{"formula": "monoclinic Y4C5", "sg": "P2/m, monoclinic", "case": "face: (0 1 2)", "xc": "r2SCAN", "area fraction of {012} facets in the Wulff shape [%]": 43}